DFT results

Formula  Space group  Theory  Volume [Å³/atom]
SrGa₂S₄  Fddd, orthorhombic  PBEsol  22.9